{"formula": "MgSc6SnN8", "sg": "P-42m", "case": "C substituting for N (next to 1 Mg and 3 Sc), 1 in 16", "xc": "r²SCAN", "lattice constant a [angstrom]": 4.907, "c [angstrom]": 9.653, "avg. dopant–NN distance (4 neighbors) [angstrom]": 2.171, "relative change in mean atomic volume [%]": 0.890}
{"formula": "RbIn5S8", "sg": "C2/m, no. 12", "case": "substitutional As on the S site (As_S) (site 2 of 4), 6.25% As", "xc": "r²SCAN", "lattice constant a [angstrom]": 19.52, "lattice parameter b [angstrom]": 3.858, "c [angstrom]": 9.397, "avg. dopant–NN distance (5 neighbors) [angstrom]": 2.863, "relative change in mean atomic volume [%]": 2.042}
{"formula": "Au2GeBi2", "sg": "P-1", "xc": "PBEsol", "lattice constant a [angstrom]": 4.230, "lattice parameter b [angstrom]": 6.310, "c [angstrom]": 9.252, "density [g/cm^3]": 12.81, "avg. NN distance rNN [angstrom]": 2.746, "shortest nearest-neighbor distance [angstrom]": 2.584}
{"formula": "Fe14AlSi", "sg": "P4/mmm", "xc": "r²SCAN", "lattice constant a [angstrom]": 5.748, "c [angstrom]": 5.671}
{"formula": "BaCrS2", "sg": "P4/nmm, no. 129", "xc": "r²SCAN", "lattice constant a [angstrom]": 4.616, "c [angstrom]": 9.156, "density [g/cm^3]": 4.315, "avg. NN distance rNN [angstrom]": 2.598, "shortest nearest-neighbor distance [angstrom]": 2.425}
{"formula": "antifluorite Mg2Ge", "sg": "Fm-3m", "case": "Rh substituting for Mg, 6.25% Rh", "xc": "r²SCAN", "lattice constant a [angstrom]": 6.318, "avg. dopant–NN distance (4 neighbors) [angstrom]": 2.629, "relative change in mean atomic volume [%]": -2.273}
{"formula": "Fe5NiAl6", "sg": "Cmmm, no. 65", "xc": "PBEsol", "lattice constant a [angstrom]": 4.025, "lattice parameter b [angstrom]": 12.07, "c [angstrom]": 5.679, "density [g/cm^3]": 6.018, "avg. NN distance rNN [angstrom]": 2.454, "shortest nearest-neighbor distance [angstrom]": 2.443}
{"formula": "Sr4PtAg", "sg": "P4/mmm", "xc": "r²SCAN", "lattice constant a [angstrom]": 5.341, "c [angstrom]": 7.624}
{"formula": "CaV2O5", "sg": "Pmmn", "case": "Gd substituting for V, 1 in 8", "xc": "PBEsol", "lattice constant a [angstrom]": 3.614, "lattice parameter b [angstrom]": 11.32, "c [angstrom]": 4.805, "avg. dopant–NN distance [angstrom]": 2.076, "relative change in mean atomic volume [%]": 0.137}
{"formula": "hcp Ag", "sg": "P63/mmc", "case": "Sb substituting for Ag, 2.08% Sb", "xc": "r²SCAN", "lattice constant a [angstrom]": 2.908, "c [angstrom]": 4.773, "avg. dopant–NN distance (12 neighbors) [angstrom]": 2.962, "relative change in mean atomic volume [%]": 0.804}
{"formula": "HgB2SnO6", "sg": "R-3, no. 148", "xc": "r²SCAN", "lattice constant a [angstrom]": 4.896, "c [angstrom]": 15.96}
{"formula": "Zr5Pb3S", "sg": "P63/mcm", "xc": "r²SCAN", "lattice constant a [angstrom]": 8.650, "c [angstrom]": 6.059}